Calculated properties

crystal  symmetry  case  theory  remark  energy of formation [eV]
zinc-blende GaAs  F-43m  neutral Ga-on-As antisite, 32-atom cell, As-rich  GGA-PBE  doubtful: it includes the strain energy of another functional's geometry  2.8
ordered YTa₀.₅Nb₀.₅O₄  #5  neutral vacant Y site (site 1 of 2), 24-atom cell, chemical potentials of the pure elements  LDA  doubtful: it includes the strain energy of another functional's geometry  15.6
ordered Hf₀.₂₅Ti₀.₇₅Si₂  #21  neutral antisite Hf on the Ti sublattice (site 1 of 2), 24-atom cell, chemical potentials of the pure elements  GGA-PBE  doubtful: it includes the strain energy of another functional's geometry  0.6
MoSi₆W₂  #21  neutral antisite W on the Mo sublattice, 36-atom cell, chemical potentials of the pure elements  GGA-PBE  doubtful: it includes the strain energy of another functional's geometry  0.5
GaIn₂N₄Y  #8  neutral vacant Ga site, 32-atom cell, chemical potentials of the pure elements  LDA  doubtful: it includes the strain energy of another functional's geometry  7.2
Ge₃Si₈Sn  #156  neutral vacant Ge site (site 2 of 3), 36-atom cell, chemical potentials of the pure elements  optB88-vdW  doubtful: it includes the strain energy of another functional's geometry  2.4
tungsten disulfide  -  neutral vacant S site in a sheet, sulfur-rich, 36 atoms/cell  GGA-PBEsol  -  3.1
HfSnO4  Cmmm  neutral Sn-on-Hf antisite, 24-atom cell, from the pure elements  TPSS  doubtful: it includes the strain energy of another functional's geometry  5.7